Simulation summary

a-SiO2 terminated by OH at an areal density of 4.1 nm⁻², band of the O-H stretch of hydrogen-bonded OH bonded to Si (one mode per cell) at the reacting site before the step O-H* + O-Ru(EtCp)* → (O)2Ru* + EtCpH (earlier: Ru(EtCp)(dmpd) binds at O-H and loses dmpd as Hdmpd; dmpd = 2,4-dimethylpentadienyl), lateral cell size 1.5 nm²; rev-vdW-DF2 (remark: one small patch, and a learned potential made the glass); mean length of the stretching bonds: 1.028 Å